DFT results

HSE06 ΔSCF on r²SCAN+rVV10 geometries gives an N atom (in a molecule with no bond to the surface; bonded to 2 C; accepting an H bond from O) of intact adsorbed pyridine on α-cristobalite SiO2(101) surface with 2.4 OSi(CH3)3 and 2.4 OH groups per nm² (coverage 0.61 × 10¹⁴ cm⁻²) (remark: not checked against measurements; one of several forms of this termination) a core-level N 1s binding-energy shift (relative to N bonded to 2 C in gaseous pyridine) of -0.08 eV.